Calculated properties

With r2SCAN meta-GGA, we obtain for anatase HfO2 (space group I41/amd) (-1% biaxial strain in the (001) plane) (remark: doubtful) a hole mass (harmonic mean over directions) of 1.157 m_e.
With SevenNet-0 (machine-learned potential), we obtain for Y2O3 (space group C2/m) (at 2 GPa) an enthalpy relative to the R-3c structure of 12.11 meV/atom.